DFT results

* yttrium oxytelluride (Y2O2Te) [I4/mmm, no. 139]: r2SCANh net magnetization 0.00 μB/atom